First-principles data

With PBEsol, we obtain for a (001)-oriented Pt$_{2}$Ta surface (Pnma) (slab thickness = 4.3 Å) a surface energy of 2.36 J/m². Calculations on the (010) surface of HfSb2 (Pnnm) (3.7 Å film) with SG4 (remark: doubtful: it includes the strain energy of another functional's geometry) yield a surface energy of 1.01 J/m². Calculations on a (010)-oriented FeMnGe surface (Pmmn) (slab thickness = 7.5 Å) with mBEEF (remark: doubtful: it includes the strain energy of another functional's geometry) yield a surface energy of 1.72 J/m². Calculations on a (100)-oriented PtRh$_{2}$Ru surface (I$\bar{4}$m2) (slab thickness = 3.8 Å) with PBEsol yield a surface energy of 2.81 J/m².